SiH$_2$Cl$_2$ at the Si-terminated (111) surface of CoSi$_2$ precovered by 0.7 iPr-dad per nm², 1.49 nm² cell, iPr-dad: 1,4-diisopropyl-1,4-diazabutadiene
functional: optB88-vdW//rev-vdW-DF2
remark: the same calculation in rev-vdW-DF2 missed its lab check on clean surfaces
binding energy to the surface (negative if bound): -0.57 eV

beta-gallia (space group C2/m, No. 12), Ca$_\text{Ga}$–Sn$_\text{Ga}$ center, charge +1, spin 1/2, on the Ga site with 6 O at a mean 2.00 Å and the Ga site with 6 O at a mean 2.00 Å, about C1 symmetry, nucleus: Ga with 6 O at 1.94 to 2.08 Å, 4.38 Å from the atom with the most spin
functional: HSE06
remark: the isotropic part lacks core polarization
smallest-magnitude principal value of the ⁶⁹Ga hyperfine tensor: -8.37 MHz
⁶⁹Ga principal hyperfine coupling constant (second largest in magnitude): -10.6 MHz
principal value of A(⁶⁹Ga) with the greatest magnitude: -10.9 MHz